a-SiO2 with 1.4 free OH/nm², ligand transfer O* + SiF4 → O-SiF3* + F*, which hands F to a top Si atom (originally bonded to 4 O), in-plane supercell area: 1.45 nm2 / transition-state theory on ωB97M-V//r2SCAN+rVV10 (remark: not checked against measurements; one patch of a glass that a learned potential made; the site is in a strained three-membered ring; the surface is metastable, as it has a lower form) / log10 of the rate of crossing the barrier in s⁻¹ (from the gas at 1 Torr, per free site, 150 °C) -5.5 / log10 of the rate of crossing the barrier in s⁻¹ (from the gas at 1 Torr, per free site, 250 °C) -4.3 / log10 of the rate of crossing the barrier in s⁻¹ (from the gas at 1 Torr, per free site, 350 °C) -3.4 / log10 of the rate constant of crossing the barrier in s⁻¹ (from the adsorbed state, 150 °C) -0.1 / log10 of the rate constant of crossing the barrier in s⁻¹ (from the adsorbed state, 250 °C) 2.1 / log10 of the rate constant of crossing the barrier in s⁻¹ (from the adsorbed state, 350 °C) 3.6